formula & system & method & remark & result \\
\hline
gaseous FeO & name: iron monoxide & G0W0@ωB97X-D3(BJ)//ωB97X-D3(BJ) & not checked against measurements & E$_B$ of occupied level 1 (numbered from the HOMO, degenerate levels grouped) 8.5 eV; E$_B$ of occupied level 2 (numbered from the HOMO, degenerate levels grouped) 9.1 eV; E$_B$ of occupied level 3 (numbered from the HOMO, degenerate levels grouped) 9.1 eV; E$_B$ of occupied level 4 (numbered from the HOMO, degenerate levels grouped) 10.1 eV; E$_B$ of occupied level 5 (numbered from the HOMO, degenerate levels grouped) 10.8 eV; E$_B$ of occupied level 6 (numbered from the HOMO, degenerate levels grouped) 11.1 eV \\
gaseous Al(tBu)2 & name: bis(tert-butyl)aluminium & G0W0@ωB97X-D3(BJ)//ωB97X-D3(BJ) & not checked against measurements & E$_B$ of occupied level 1 (numbered from the HOMO, degenerate levels grouped) 6.9 eV; E$_B$ of occupied level 2 (numbered from the HOMO, degenerate levels grouped) 8.4 eV; E$_B$ of occupied level 3 (numbered from the HOMO, degenerate levels grouped) 8.8 eV; E$_B$ of occupied level 4 (numbered from the HOMO, degenerate levels grouped) 10.5 eV; E$_B$ of occupied level 5 (numbered from the HOMO, degenerate levels grouped) 11.2 eV; E$_B$ of occupied level 6 (numbered from the HOMO, degenerate levels grouped) 11.6 eV \\
gaseous Sn(acac)2 & name: bis(acetylacetonato)tin & G0W0@ωB97X-D3(BJ)//ωB97X-D3(BJ) & - & E$_B$ of occupied level 1 (numbered from the HOMO, degenerate levels grouped) 8.7 eV \\
gaseous InCl3(thf) & name: trichloro(tetrahydrofuran)indium & G0W0@ωB97X-D3(BJ)//ωB97X-D3(BJ) & - & E$_B$ of occupied level 1 (numbered from the HOMO, degenerate levels grouped) 11.3 eV \\
gaseous SnH(OMe) & name: hydrido(methoxo)tin & G0W0@ωB97X-D3(BJ)//ωB97X-D3(BJ) & - & E$_B$ of occupied level 1 (numbered from the HOMO, degenerate levels grouped) 9.1 eV \\
gaseous GaCl2 & name: gallium dichloride & G0W0@ωB97X-D3(BJ)//ωB97X-D3(BJ) & not checked against measurements & E$_B$ of occupied level 1 (numbered from the HOMO, degenerate levels grouped) 9.4 eV; E$_B$ of occupied level 2 (numbered from the HOMO, degenerate levels grouped) 11.9 eV; E$_B$ of occupied level 3 (numbered from the HOMO, degenerate levels grouped) 12.0 eV; E$_B$ of occupied level 4 (numbered from the HOMO, degenerate levels grouped) 12.4 eV; E$_B$ of occupied level 5 (numbered from the HOMO, degenerate levels grouped) 12.6 eV; E$_B$ of occupied level 6 (numbered from the HOMO, degenerate levels grouped) 12.8 eV \\
gaseous Fe(CO)3(NH3) & name: amminetricarbonyliron & G0W0@ωB97X-D3(BJ)//ωB97X-D3(BJ) & not checked against measurements & E$_B$ of occupied level 1 (numbered from the HOMO, degenerate levels grouped) 6.8 eV; E$_B$ of occupied level 2 (numbered from the HOMO, degenerate levels grouped) 7.0 eV; E$_B$ of occupied level 3 (numbered from the HOMO, degenerate levels grouped) 7.4 eV; E$_B$ of occupied level 4 (numbered from the HOMO, degenerate levels grouped) 8.0 eV; E$_B$ of occupied level 5 (numbered from the HOMO, degenerate levels grouped) 8.4 eV; E$_B$ of occupied level 6 (numbered from the HOMO, degenerate levels grouped) 13.6 eV \\
gaseous Ta(NtBu)(OH)3 & name: (tert-butylimido)trihydroxotantalum & G0W0@ωB97X-D3(BJ)//ωB97X-D3(BJ) & not checked against measurements & E$_B$ of occupied level 1 (numbered from the HOMO, degenerate levels grouped) 9.2 eV; E$_B$ of occupied level 2 (numbered from the HOMO, degenerate levels grouped) 11.4 eV; E$_B$ of occupied level 3 (numbered from the HOMO, degenerate levels grouped) 11.8 eV; E$_B$ of occupied level 4 (numbered from the HOMO, degenerate levels grouped) 12.2 eV; E$_B$ of occupied level 5 (numbered from the HOMO, degenerate levels grouped) 12.3 eV; E$_B$ of occupied level 6 (numbered from the HOMO, degenerate levels grouped) 12.9 eV \\
gaseous Ru(allyl)2(CO)2 & name: bis(allyl)dicarbonylruthenium & G0W0@ωB97X-D3(BJ)//ωB97X-D3(BJ) & not checked against measurements & E$_B$ of occupied level 1 (numbered from the HOMO, degenerate levels grouped) 8.4 eV; E$_B$ of occupied level 2 (numbered from the HOMO, degenerate levels grouped) 8.5 eV; E$_B$ of occupied level 3 (numbered from the HOMO, degenerate levels grouped) 8.7 eV; E$_B$ of occupied level 4 (numbered from the HOMO, degenerate levels grouped) 9.2 eV; E$_B$ of occupied level 5 (numbered from the HOMO, degenerate levels grouped) 9.6 eV; E$_B$ of occupied level 6 (numbered from the HOMO, degenerate levels grouped) 10.9 eV \\
gaseous SnMe3(NHtBu) & name: (tert-butylamido)trimethyltin & G0W0@ωB97X-D3(BJ)//ωB97X-D3(BJ) & - & E$_B$ of occupied level 1 (numbered from the HOMO, degenerate levels grouped) 8.2 eV \\
gaseous Ru(vtms)(CO)3 & name: tricarbonyl(vinyltrimethylsilane)ruthenium & G0W0@ωB97X-D3(BJ)//ωB97X-D3(BJ) & not checked against measurements & E$_B$ of occupied level 1 (numbered from the HOMO, degenerate levels grouped) 7.7 eV; E$_B$ of occupied level 2 (numbered from the HOMO, degenerate levels grouped) 8.5 eV; E$_B$ of occupied level 3 (numbered from the HOMO, degenerate levels grouped) 9.3 eV; E$_B$ of occupied level 4 (numbered from the HOMO, degenerate levels grouped) 9.6 eV; E$_B$ of occupied level 5 (numbered from the HOMO, degenerate levels grouped) 10.3 eV; E$_B$ of occupied level 6 (numbered from the HOMO, degenerate levels grouped) 10.9 eV \\
gaseous TaCl5(NH3) & name: amminepentachlorotantalum & G0W0@ωB97X-D3(BJ)//ωB97X-D3(BJ) & not checked against measurements & E$_B$ of occupied level 1 (numbered from the HOMO, degenerate levels grouped) 10.7 eV; E$_B$ of occupied level 2 (numbered from the HOMO, degenerate levels grouped) 11.4 eV; E$_B$ of occupied level 3 (numbered from the HOMO, degenerate levels grouped) 11.7 eV; E$_B$ of occupied level 4 (numbered from the HOMO, degenerate levels grouped) 12.8 eV; E$_B$ of occupied level 5 (numbered from the HOMO, degenerate levels grouped) 13.2 eV; E$_B$ of occupied level 6 (numbered from the HOMO, degenerate levels grouped) 13.5 eV \\
gaseous Co(SiH3)(CO)3 & name: tricarbonyl(silyl)cobalt & G0W0@ωB97X-D3(BJ)//ωB97X-D3(BJ) & not checked against measurements & E$_B$ of occupied level 1 (numbered from the HOMO, degenerate levels grouped) 8.2 eV; E$_B$ of occupied level 2 (numbered from the HOMO, degenerate levels grouped) 9.2 eV; E$_B$ of occupied level 3 (numbered from the HOMO, degenerate levels grouped) 9.4 eV; E$_B$ of occupied level 4 (numbered from the HOMO, degenerate levels grouped) 9.7 eV; E$_B$ of occupied level 5 (numbered from the HOMO, degenerate levels grouped) 12.9 eV; E$_B$ of occupied level 6 (numbered from the HOMO, degenerate levels grouped) 13.6 eV \\
gaseous InCl2(dmp) & name: dichloro(3-dimethylaminopropyl)indium & G0W0@ωB97X-D3(BJ)//ωB97X-D3(BJ) & - & E$_B$ of occupied level 1 (numbered from the HOMO, degenerate levels grouped) 9.5 eV \\
gaseous BCl(NEt2) & name: chloro(diethylamido)boron & G0W0@ωB97X-D3(BJ)//ωB97X-D3(BJ) & not checked against measurements & E$_B$ of occupied level 1 (numbered from the HOMO, degenerate levels grouped) 8.0 eV; E$_B$ of occupied level 2 (numbered from the HOMO, degenerate levels grouped) 9.7 eV; E$_B$ of occupied level 3 (numbered from the HOMO, degenerate levels grouped) 11.8 eV; E$_B$ of occupied level 4 (numbered from the HOMO, degenerate levels grouped) 12.2 eV; E$_B$ of occupied level 5 (numbered from the HOMO, degenerate levels grouped) 12.3 eV; E$_B$ of occupied level 6 (numbered from the HOMO, degenerate levels grouped) 12.7 eV \\
gaseous ZrI & name: zirconium monoiodide & G0W0@ωB97X-D3(BJ)//ωB97X-D3(BJ) & not checked against measurements; a ground state's spin is unsure & E$_B$ of occupied level 1 (numbered from the HOMO, degenerate levels grouped) 6.9 eV; E$_B$ of occupied level 2 (numbered from the HOMO, degenerate levels grouped) 6.9 eV; E$_B$ of occupied level 3 (numbered from the HOMO, degenerate levels grouped) 9.4 eV; E$_B$ of occupied level 4 (numbered from the HOMO, degenerate levels grouped) 9.6 eV; E$_B$ of occupied level 5 (numbered from the HOMO, degenerate levels grouped) 10.3 eV; E$_B$ of occupied level 6 (numbered from the HOMO, degenerate levels grouped) 20.0 eV \\